Crystal & System & Method & Remark & Result \\
\hline
Q³ α-cristobalite SiO2(101) surface (4.9 SiOH nm⁻²) & band of the symmetric Si-H stretch of SiH2 bonded to Cl and O (one mode per cell) at the reacting site after the step O-SiMe3* + SiH2Cl2 → O-SiH2Cl* + SiMe3Cl (earlier: SiMe3(NMe2) binds at O-H and loses NMe2 as HNMe2), computational cell 1.6 nm² in area & r2SCAN+rVV10 & not checked against measurements; the product may have lower forms & IR intensity per cell with the field normal to the surface 20 km/mol \\
β-Si3N4(0001) with 6.0 NH2 and 6.0 NH per nm² & band of the rock of NH2 bonded to Si (the 2nd highest in wavenumber of 3 such; one mode per cell) at the reacting site after the step N-H* + Hf(NEtMe)4 → N-Hf(NEtMe)3* + HNEtMe, 1.5 nm² cell & GGA-PBEsol & not checked against measurements; the product may have lower forms; rough, from few k-points & integrated IR absorption intensity per cell, summed over both in-plane polarisations 26 km/mol \\
NH2/H-terminated Si(100)-(2×1) (one of each per dimer, all NH2 on the same side of the dimer row) & band of the rock of CH3 bonded to Si (the 3rd highest in wavenumber of 3 such; one mode per cell) at the reacting site after the step N-H* + SiMe3(NMe2) → N-SiMe3* + HNMe2, computational cell 1.2 nm² in area & rev-vdW-DF2 & not checked against measurements; the product may have lower forms & IR intensity per cell with the field normal to the surface 0.1 km/mol \\
amorphous InGaZnO4 with 6.9 OH per nm² & band of the Ga-O stretch of O bonded to Ga and Si (mixed with the symmetric Si-C stretch of CH3 bonded to Si; Si-O stretch of O bonded to Ga and Si; one mode per cell) at the reacting site before the step O-H* + O-SiMe2(NMe2)* → (O)2SiMe2* + HNMe2 (earlier: SiMe2(NMe2)2 binds at O-H and loses NMe2 as HNMe2), 1.2 nm² cell & GGA-PBEsol & not checked against measurements; one small patch, and a learned potential made the glass; rough, from few k-points & integrated IR absorption intensity per cell, summed over both in-plane polarisations 94 km/mol \\